Simulation summary

Compound	Case	Functional	Remark	Result
intact C–O bond near the interface between SiO<sub>2</sub> and 4H-SiC(1-100)	0.4 Å into the amorphous SiO2 from interface 1, total charge 0, reaction: C-O + HF → C-F + H-O	HISS	one path at one site in one model; may include a change elsewhere in the stack; not checked against measurements	forward barrier 2.21 eV; reverse barrier 1.03 eV; reaction energy (final less initial state) 1.18 eV
O vacancy near the interface of HfO<sub>2</sub> on SiO<sub>2</sub> on Si(110)	0.5 Å into the amorphous SiO2 from interface 1, the upper (110) face of Si against SiO2, total charge 0, reaction: Si-Si + HF → Si-F + H-Si	r2SCAN+rVV10	one path at one site in one model; not checked against measurements	forward barrier 0.22 eV; reverse barrier 2.53 eV; reaction energy (final less initial state) -2.30 eV
an O dangling bond (backed by one Ge) near the interface of GeO2 on Ge(110)	1.8 Å into the amorphous GeO2 from interface 1, total charge 0, reaction: O-H → bare O + H in a nearby bond	HISS	one path at one site in one model; not checked against measurements	forward barrier 3.34 eV
an O vacancy near the interface of amorphous HfO2 on amorphous SiO2 (model 2)	0.6 Å into the amorphous SiO2 from interface 1, total charge 0, reaction: the O vacancy + H2 → 2 H on its cations	HISS	one path at one site in one model; the bonds that change differ from those named; not checked against measurements	forward barrier 2.33 eV; reverse barrier 2.80 eV; reaction energy (final less initial state) -0.47 eV